DFT results

Task: estimate the r²SCAN result for monoclinic FeMnP2 [No. 11].
Answer: main component V_zz of the EFG tensor at Mn 2.83 ×10²¹ V/m², manganese electric field gradient (EFG) asymmetry parameter 0.87, Mn quadrupolar coupling magnitude 22.5 MHz, highest Mn NQR frequency 6.09 MHz, main component V_zz of the EFG tensor at Fe -4.24 ×10²¹ V/m² and iron electric field gradient (EFG) asymmetry parameter 0.73

Q: What does r2SCAN+rVV10 give for tetragonal ZnCaSb2 [No. 139]?
A: The avg. Bader vol. (Ca) is 14.8 Å³, the avg. Bader vol. (Zn) is 16.6 Å³ and the avg. Bader vol. (Sb) is 35.0 Å³.

Q: What does r2SCAN+rVV10 give for trigonal SnInRbBr6 [No. 149]?
A: The avg. Bader vol. (Rb) is 29.6 Å³, the avg. Bader vol. (In) is 15.2 Å³, the avg. Bader vol. (Sn) is 24.0 Å³ and the avg. Bader vol. (Br) is 41.8 Å³.

Q: What does r²SCAN give for orthorhombic SnAu8Cu2 [No. 65]?
A: The 3d-projected local density of states at the Fermi level per eV per copper atom is 0.11, the 5d-projected local density of states at the Fermi level per eV per gold atom is 0.080, the 5s-projected local density of states at the Fermi level per eV per tin atom is 0.079 and the 5p-projected local density of states at the Fermi level per eV per tin atom is 0.56.